According to r2SCAN+rVV10, the etch step *HfF2 + HF(g) → *HfF2-F + H (on 1 O) (HF splitting its H-F bond; once the site has reacted with 2 HF) on amorphous HfO2 with an unpassivated surface (1.19 nm² cell) (remark: one patch of a glass that a learned potential made; the reference surface relaxed to a lower form; the site starts with other ligands than the equation's) has a Hf-F distance of the newly formed bond in the product of 2.34 Å.